Formula; Case; Method; Remark; Conduction band minimum below the vacuum level [eV]
Sb2SeTe2; sheet; PBEsol; doubtful; 4.69
WMoO₆; two-dimensional crystal, under an in-plane biaxial strain of +2.4%; HSE03; doubtful; 7.99
MoSeTe; two-dimensional crystal; HSE06@PBE; doubtful; 3.06
InGaSe₂; two-dimensional crystal; HSEsol; doubtful; 4.10
AlB₃N₂P₂; two-dimensional crystal, under an in-plane biaxial strain of -1.5%; PBEsol; doubtful; 3.79
W₂MoS₆; two-dimensional crystal, uniaxially strained by +2.4% along a shortest lattice vector; PBE; -; 4.06
Hf₃TiS₈; two-dimensional crystal, under an in-plane biaxial strain of +1%; PBEsol; -; 5.59
WSeTe; two-dimensional crystal; LDA; doubtful; 4.11
Sb₃ScSe₂Te₄; two-dimensional crystal; PBE; doubtful; 4.03
W₃S₅Se; two-dimensional crystal; PBE; doubtful; 3.70
Bi₄SeTe₅; two-dimensional crystal, uniaxially strained in-plane by +1.2%, normal to a shortest lattice vector; PBE; -; 4.54
PbSnO₂; two-dimensional crystal, uniaxially strained in-plane by +0.5%, normal to a shortest lattice vector; HSE06; -; 1.90
As; two-dimensional crystal, under an in-plane biaxial strain of -1%; PBE+D3; -; 3.56
SnS; two-dimensional crystal; BLYP; -; 2.81
As₂Se₃; two-dimensional crystal; PBE+D3; -; 3.97
SnBi2Te4; sheet; PBEsol; -; 4.40
Mo₄S₆TeSe; two-dimensional crystal, under an in-plane biaxial strain of +3%; HSE06; doubtful; 4.69
YInTe₂Cl₂; two-dimensional crystal; PBEsol; doubtful; 3.93
HgSnBr₆; two-dimensional crystal; r2SCAN; -; 5.17
CdPSe₃; two-dimensional crystal, under an in-plane biaxial strain of +1%; PBEsol; -; 4.34
V2O5; sheet; PBE; -; 7.19
ScGe₂SbS₅; two-dimensional crystal, under an in-plane biaxial strain of -1%; PBEsol; doubtful; 5.56
BiInTe3; sheet; LDA; doubtful; 4.82
Sb₂Se₃; two-dimensional crystal; HSE06@PBE; -; 4.26